An O atom (bonded to C and Al, and to Al of the surface) of intact adsorbed AlMe2(OiPr) on bare RuAl(110) (coverage 1.00 per nm²) was studied in r2SCAN+rVV10 (remark: at best metastable, as a reacted form is lower), where its bond length d(O-C) equals 1.43 Å, its bond length d(O-Al) equals 1.84 Å, its r(O_ads–Al_surf) equals 1.93 Å and its perpendicular height above the outermost heavy atom of the adsorbate-free substrate equals 2.1 Å.
The tantalum interstitial (Ta(i)) in monoclinic hafnia [#14] (charge -2, spin 1/2, about C1 symmetry, nucleus: O with 4 Hf at 2.16 to 2.25 Å, 3.06 Å from the atom with the most spin) was studied in r2SCAN on HSE06 geometries (remark: this charge is never the stable one), where its ¹⁷O C_Q equals -0.65 MHz and its integrated spin magnetization in the atom's Voronoi volume equals 0.090 electrons.
Cu substituting for Al at the Σ5 (310)[001] symmetric tilt grain boundary in CsCl-type IrAl (substituting for Al 2.0 Å from the boundary plane, one solute atom per 0.85 nm²) was studied in DFT-r2SCAN (remark: not checked against measurements), where its solute binding energy relative to a substitutional site in bulk IrAl, negative if bound equals 0.67 eV.
the Zn–Zn pair (neutral atoms, isolated) (lowest electronic state found, relative to the separate atoms) was studied in scalar-relativistic Hartree-Fock (remark: not checked against measurements), where its E_int at R = 0.6 Å equals 773.8 eV, its E_int at R = 0.7 Å equals 456.3 eV, its E_int at R = 0.8 Å equals 271.7 eV, its E_int at R = 0.9 Å equals 168.0 eV, its E_int at R = 1 Å equals 103.5 eV and its E_int at R = 1.1 Å equals 63.64 eV.